## elementary step Si3H8(ads) + Cl(ads) → SiH3SiH2SiH2(ads) + HCl(ads) on tetragonal MoSi2(112) with Si termination
optB88-vdW//rev-vdW-DF2 results
remark: the same calculation in rev-vdW-DF2 missed its lab check
activation barrier from the separately adsorbed reactants: 1.51 eV

## amorphous 1:1:4 indium-gallium-zinc oxide, Ga atom (bonded to 4 O; 2.44 Å from the defect) at interstitial H (charge -1; as a hydroxyl; nearest metals Ga at 2.4 Å, Zn at 2.5 Å, Zn at 2.6 Å, Ga at 2.8 Å and Ga at 3.0 Å)
r2SCAN results
remark: such values missed their lab check; a learned potential made the glass; it may ionize in a larger cell; metals trap two of the electrons, and in HSE06 such forms are almost never as stable as charge +1; the sign means little, as η is near 1
quadrupole coupling C_Q of ⁷¹Ga: 24.6 MHz
field-gradient asymmetry η: 0.91

## elementary step CH3F* → CH3* + F* at the N/Ti-terminated (100) surface of TiN
rev-vdW-DF2 results
C-F distance in the transition state (breaking bond): 1.85 Å
magnitude of the transition state's imaginary frequency (rigid slab): 478 cm-1
net Bader charge on the adsorbate in the transition state: -0.39 e
zero-point correction to the forward barrier: -0.12 eV

## SiClF2(a) → SiF2(a) + Cl(a) on the Si-terminated (10-12) face of NbSi2
RPBE//rev-vdW-DF2 results
remark: not checked against measurements
reaction energy (each species adsorbed separately): -0.31 eV

## rutile phase of TiO2, (001) film coherently strained to WO2, space group I-4
r2SCAN+rVV10 results
remark: not checked against measurements
strain energy relative to the stress-free cell: 206.2 meV per formula unit
mean in-plane stress (positive if tensile): 10.7 GPa
imposed biaxial strain (positive if tensile): 6.62 %

## the gas-phase dissociative ionization e⁻ + InEt2 → InEt + C2H5⁺ + 2 e⁻
PBE0-D3(BJ)//ωB97X-D3(BJ) results
remark: not checked against measurements
thermochemical threshold energy at 0 K: 9.09 eV

## gas-phase reaction e + NiOI → NiO + I⁺ + 2e
CCSD(T)//ωB97X-D3(BJ) results
remark: not checked against measurements; includes a large, rough spin-orbit shift
thermochemical threshold energy at 0 K: 12.33 eV

## β-Si3N4(0001) surface with 6.0 NH2/nm² and 6.0 NH/nm², reaction N-SiH2I* + H → N-SiH2* + HI (ligand's removal by a hydrogen atom; following N-H* + SiH2I2 → N-SiH2I* + HI; the grafted Si is bonded to one NH of the surface), 1.50 nm² supercell
transition-state theory on HSE06-D3(BJ)//r2SCAN+rVV10 with a ωB97M-V cluster correction results
remark: not checked against measurements; the products lie above the transition state; the saddle may be that of another motion
log10 of the rate of crossing the barrier in s⁻¹ (from the gas at 1 Torr, per free site, 100 °C): 3.0
log10 of the rate of crossing the barrier in s⁻¹ (from the gas at 1 Torr, per free site, 200 °C): 3.7
log10 of the rate of crossing the barrier in s⁻¹ (from the gas at 1 Torr, per free site, 300 °C): 4.2
log10 of the rate of crossing the barrier in s⁻¹ (from the gas at 1 Torr, per free site, 400 °C): 4.5

## the gas-phase dissociative electron attachment e⁻ + TeH(SiH3) → Te(SiH3) + H⁻
r2SCAN-D4//ωB97X-D3(BJ) results
remark: not checked against measurements
thermochemical threshold energy at 0 K: 1.99 eV

## CO on the mixed aluminum/nickel-terminated NiAl (110) surface
r2SCAN+rVV10//rev-vdW-DF2 results
remark: the same calculation in rev-vdW-DF2 missed its lab check on binding energies
harmonic free energy of adsorption at 10 Pa (200 °C): -0.33 eV
harmonic free energy of adsorption at 10 Pa (300 °C): -0.10 eV
harmonic free energy of adsorption at 10 Pa (400 °C): 0.12 eV

## amorphous SiO2 surface bearing 4.1 OH groups per nm², reaction O-H* + Ru(dmpd)2 → O-Ru(dmpd)* + Hdmpd (Ru(dmpd)2 = bis(2,4-dimethylpentadienyl)ruthenium) at a full inhibitor layer of bis(dimethylamino)dimethylsilane (bound by SiMe2(NMe2)2 + H* → SiC4H12N* + C2H7N; 2.1 per nm²), 1.45 nm² supercell
rev-vdW-DF2//r2SCAN+rVV10 results
remark: not checked against measurements; one patch of a glass that a learned potential made; the separated products may be too high; the slab has a lower form
reaction energy (from the separated reactants to the separated products): 1.69 eV

## cubic BN, point defect As_i, defects of charge -1, ignoring scattering from mobile carriers
PBEsol (partly with r2SCAN force constants) + T-matrix and Boltzmann transport results
remark: the same calculation in r2SCAN missed its lab check on dopants that give free carriers; the defect's scattering is probably a little low; from a small supercell, whose images affect the defect strongly
threshold defect concentration (lowering the lattice thermal conductivity at 300 K by 10%): 1.6e+18 cm⁻³
threshold defect concentration (lowering the lattice thermal conductivity at 300 K by 50%): 2.8e+19 cm⁻³

## gas-phase reaction Sn(tBu)(NMe2)3 + NH3 → Sn(NH2)(NMe2)3 + isobutane
transition-state theory on PBE0-D3(BJ) results
remark: not checked against measurements; the barrier from the reactants' complex may be much higher
log10 of the rate per molecule in s⁻¹ under 100 Pa of the co-reactant (200 °C): -17.8
log10 of the rate per molecule in s⁻¹ under 100 Pa of the co-reactant (300 °C): -14.2
log10 of the rate per molecule in s⁻¹ under 100 Pa of the co-reactant (400 °C): -11.7

## gaseous SnBr2I⁺, cation of: dibromoiodotin
ωB97M-V//ωB97X-D3(BJ) results
ground-state spin multiplicity: 1

## an O vacancy with added 2 H near the interface of amorphous HfO2 on amorphous In3GaZn2O8, 0.0 Å into the amorphous HfO2 from interface 2
HISS results
remark: one site in one model; includes a wider rearrangement of the stack; not checked against measurements
binding energy (positive if bound) relative to 2 free H atoms (charge 0 before and after): 4.66 eV

## LaAuBi2 (space group P4/nmm), r2SCAN structure
r2SCAN + SOC + Boltzmann transport with a constant relaxation time results
remark: the same calculation in r2SCAN missed its lab check on Hall coefficients for a constant mean free path; without dispersion, so weakly bound layers or chains may lie too far apart; may not be converged; so anisotropic that a polycrystal's value can lie far from the mean
ordinary weak-field Hall coefficient at 295 K (negative if electron-like) (field along a): -32.8 ×10⁻¹⁰ m³/C
ordinary weak-field Hall coefficient at 295 K (negative if electron-like) (field along c): -14.5 ×10⁻¹⁰ m³/C
ordinary weak-field Hall coefficient at 295 K (negative if electron-like) (averaged over directions): -26.7 ×10⁻¹⁰ m³/C

## clean Mo(110) surface versus an a-SiO2 surface with 4.1 OH groups per nm², initial uptake of Mo(CO)6 after the inhibitor aniline (100 Pa; a layer with a one-molecule gap in each cell wherever it stays), at 10 Pa precursor
transition-state theory on r2SCAN+rVV10 (no better than guessing on published processes) results
remark: this method missed its lab check on sticking probabilities; first steps on ideal surfaces, not a film's selectivity; one patch of a glass that a learned potential made; the slab has a lower form; this approach missed its lab check on selectivity; uptake on Mo(110) may be too high
log10 of the uptake rate on Mo(110) over that on SiO2 (150 °C): 9.9
log10 of the uptake rate on Mo(110) over that on SiO2 (250 °C): 8.8
log10 of the uptake rate on Mo(110) over that on SiO2 (350 °C): 8.1

## gas-phase reaction BF3(NH2Me) → BF3 + MeNH2
CCSD(T)//PBE0-D3(BJ) results
bond dissociation enthalpy at 298 K: 105.9 kJ/mol

## ZrO2 in the tetragonal P42/nmc phase with 6.25% germanium substitution on the cation sublattice, epitaxial constraint: polar phase (001), biaxial strain +2%, orientation of lowest energy for this phase, 1 SQS, Zr30Ge2O64
LDA results
remark: the same calculation in r2SCAN+rVV10 missed its lab check; the tetragonal cell is distorted, and is tetragonal only on average
mean static permittivity (at fixed strain): 23.6
static permittivity normal to the film (at fixed strain, with its fourfold axis in the film's plane): 26.7
lowest principal static permittivity (at fixed strain): 18.9
middle principal static permittivity (at fixed strain): 25.2
highest principal static permittivity (at fixed strain): 26.9

## a-InGaZnO4 obtained at a quenching rate of 3 K ps⁻¹, O atom (neighbours Ga at 1.94 Å (which has 5 O), In at 2.08 Å (5 O), In at 2.20 Å (6 O), In at 2.24 Å (6 O)), defect-free, melt-quenched sample 4, broadened by 1 eV, energy scale aligned to the experimental peak of ZnO
r2SCAN with half a core hole results
remark: not checked against measurements; a learned potential made the glass
peak cross-section of the O K-edge absorption (1st of 2 peaks): 1.17 Mb
peak cross-section of the O K-edge absorption (2nd of 2 peaks): 1.05 Mb

## CH3C(O)CHCHCHCH* dissociation to CH3C(O)CHCCHCH* + H* at the (111) surface of iridium
harmonic transition-state theory on rev-vdW-DF2 results
remark: this method missed its lab check on barriers
log10 of the forward rate constant in s⁻¹ (200 °C): 9.8
log10 of the forward rate constant in s⁻¹ (300 °C): 10.5
log10 of the forward rate constant in s⁻¹ (400 °C): 10.9
log10 of the backward rate constant in s⁻¹ (300 °C, per site at unit coverages): 6.7

## the gas-phase reaction ZrCp2Me2 + NH3 → ZrCp2Me(NH2) + CH4
r2SCAN-D4//PBE0-D3(BJ) results
remark: not checked against measurements; the barrier from the reactants' complex may be much higher
activation enthalpy at 298 K (one step, from separated reactants): 58.3 kJ/mol

## orthorhombic Pca2_1 Hf0.5Zr0.5O2 doped with Sn on 6.25% of the cation sites, with uncompensated vacancies on 3.12% of the O sites, fully relaxed, single Hf15Zr15Sn2O62 SQS
r2SCAN+rVV10 results
volume per cation site: 33.63 Å³
mean polar displacement of the anions from their fluorite sites: 0.275 Å

## gas-phase reaction Te(SiMe3)2 + NH3 → Te(SiMe3)(NH2) + SiHMe3
PBE0-D3(BJ) results
remark: not checked against measurements
reaction enthalpy at 298 K: 141.9 kJ/mol
reaction entropy at 298 K and 1 bar: 29 J/(mol K)